PtNa$_{2}$H$_{6}$ [Fm-3m] was studied in HSE06@PBE, where its calculated energy band gap equals 4.5 eV.

Within r2SCAN, the (11-20) AlGaNP surface [R3m] (thickness t = 5.2 Å) is found to have a calculated energy band gap of 0.0 eV.

Zn$_{2}$SiGeP$_{4}$ [I-4] was studied in HSE06@PBE, where its calculated energy band gap equals 1.9 eV.

Within PBE, NaAuCu2Hg2I8 [F222] is found to have a calculated energy band gap of 0.5 eV.